DFT results

Within r2SCAN meta-GGA, monoclinic Co3SiGe3 (No. 8) (remark: doubtful: the cell and its end members may not have kept one structure) is found to have a Co3Ge4–Co3Si4 mixing energy (C2/m endmembers as reference) of 4.425 meV/atom.